wet-etch step in which aqueous H$_2$O$_2$ breaks the Y-O bond of the Y$_2$O$_3$ cluster model YCl$_2$(H$_2$O)-OY(OH)$_2$(H$_2$O) while keeping its own O-O bond, 3 further explicit waters, etchant at 1 mol/L, a path on which the metal first binds the new group by ωB97M-V/SMD//B3LYP-D4 (remark: this method missed its lab check; the metal has fewer neighbors than in many solids, so may react far more easily than its film; the metal may hold too few waters; ωB97M-V's barriers on metals are below measured ones; forms with a further bridge, which can be much lower, were left out) => gas-phase electronic component of the free-energy barrier at 25 °C -4.5 kJ mol⁻¹, implicit-solvent correction to the activation free energy at 25 °C 57.5 kJ mol⁻¹, zero-point vibrational energy (ZPVE) contribution to the Gibbs energy of activation at 25 °C -9.1 kJ mol⁻¹, thermal enthalpy term in the activation free energy at 25 °C 0.0 kJ mol⁻¹, contribution of the entropy of activation to ΔG‡ at 25 °C (−TΔS‡) -1.2 kJ mol⁻¹
ZrO$_2$ (polar orthorhombic, Pca2_1) co-doped with Y on 6.25% and Ga on 6.25% of cation sites, with charge-compensating vacancies on 3.12% of the O sublattice, stress-free, one quasi-random Zr28Y2Ga2O62 cell, uniform polarization reversal with oxygen crossing the cation planes, through Pbcm by GGA-PBEsol (remark: the same calculation in r2SCAN+rVV10 missed its lab check; real films switch at far lower fields) => E$_c$,int from the path's maximum slope, forward direction 14.2 MV/cm, homogeneous-switching coercive field from the path's steepest slope, backward 10.8 MV/cm